Computed values

## HCOOH* → HCO* + OH* on Rh(111) precovered with 9.9 F atoms/nm², periodic surface cell of 1.01 square nanometres
RPBE//rev-vdW-DF2 results
remark: not checked against measurements
energy of reaction with all species adsorbed separately: 1.60 eV

## ZB gallium(III) arsenide, vacancy–silicon complex (V_As–Si_As), lowest-energy configuration for each charge state
DFT-r2SCAN results
remark: the pair may not be bound
E(0/-2) - E_VBM: 0.81 eV
shift per unit pressure of the (0/-2) defect level measured from the valence band edge, E_T − E_V: -52 meV/GPa
linear pressure coefficient of E_CBM − ε(0/-2): 162 meV/GPa

## In-Zn-O in the amorphous phase (In:Zn at. ratio 1:1), Zn atom (bonded to 4 O; 2.66 Å from the defect) at an O vacancy holding one H (charge +1; as H on metal; the missing O was bonded to 3 In; nearest metals In at 1.9 Å, In at 2.3 Å, In at 2.6 Å, Zn at 3.3 Å and Zn at 3.3 Å)
DFT-r2SCAN results
remark: not checked against measurements; a learned potential made the glass; includes a lasting rearrangement of the glass; without the cell's charged background, about 0.2 eV higher per unit of positive charge; with the core hole its sign may differ
initial-state Zn 1s core-level binding energy shift relative to the Zn average in the defect-free film: 0.12 eV
change in the atom's initial-state Zn 1s binding energy on introducing the defect: -0.12 eV

## Ga-Zn-O in the amorphous phase (Ga:Zn at. ratio 5:1), O atom (neighbours Ga at 1.88 Å (which has 5 O), Ga at 2.01 Å (5 O), Zn at 2.02 Å (4 O), Zn at 2.30 Å (4 O)), pristine, quenched model 5, 1 eV broadening, energies calibrated against the measured ZnO peak
LAK with a full core hole on r²SCAN geometries results
remark: such values missed their lab check; a learned potential made the glass
O K-edge onset energy (σ = 0.25 Mb): 532.44 eV
intensity-weighted mean energy of the O K-edge absorption (528–548 eV): 538.55 eV
energy of the 1st of 3 peaks in the oxygen K-edge X-ray absorption spectrum: 534.4 eV
O K-edge NEXAFS peak energy (2nd peak out of 3): 537.6 eV
O K-edge XANES peak position (peak 3 of 3): 541.6 eV

## In-Ga-O in the amorphous phase (In:Ga at. ratio 1:2), O atom (bonded to 3 In; 3.54 Å from the defect) at an O vacancy (charge +2; the missing O was bonded to 1 In and 2 Ga; nearest metals Ga at 1.8 Å, In at 2.1 Å, Ga at 2.6 Å, Ga at 3.2 Å and In at 3.3 Å)
LAK on r²SCAN geometries results
remark: such values missed their lab check; a learned potential made the glass; includes a lasting rearrangement of the glass
electric quadrupole coupling constant C_Q of the O-17 nucleus: 4.36 MHz

## N vacancy close to the GaN(0001)/Al2SiO5 interface, 1.5 Å into GaN from interface 1, Ga-polarity (0001) face of GaN touching Al2SiO5, 4 bonds to Ga
DFT-HSE06 results
remark: one site in one model; one charge is only metastable; a charge may be bound only by the small cell; this method missed its lab check
vertical charge transition level above the GaN VBM (charge -2 → -1): 3.83 eV
Franck-Condon relaxation energy in charge state -1 after the vertical transition from -2: 0.53 eV
ΔQ (-1/-2): 2.5 amu^½ Å

## amorphous HfO2 on amorphous InGaZn4O7, O atom (bonded to 1 H at 0.98 Å, 1 Ga at 1.99 Å and 1 In at 2.18 Å; bonded to the added H; 5.4 Å into the amorphous InGaZn4O7 from the interface) at Si on Zn's site with added H (charge +3; 3.7 Å into the amorphous InGaZn4O7 from the interface) in a stack
r²SCAN ΔSCF on HSE06 geometries results
remark: atoms' shifts narrowly missed their lab check; one small model of the interface; includes a wider rearrangement of the stack
O 1s binding energy shift with respect to the same atom without the defect: 2.51 eV

## Cl diffusion in bulk W
DFT-r2SCAN results
remark: this method missed its lab check
Q (formation + migration): 3.98 eV